Computed values

Within HSE, the potassium sodium tin fluoride KNaSnF6 in P312 is found to have a C33 of 23.34 GPa, a C44 of 11.55 GPa, a Voigt-Reuss-Hill Poisson ratio ν_VRH of 0.287, an aggregate compressional wave velocity VP of 3.446 km s⁻¹, a speed of sound (shear waves, polycrystal) of 1.883 km s⁻¹ and a Debye temperature from elastic constants of 239.3 K.

Within GGA-PBEsol, ordered Cd0.75Zn0.25S0.75Se0.25 in P3m1 is found to have a volume of 24.1 Å³ per atom.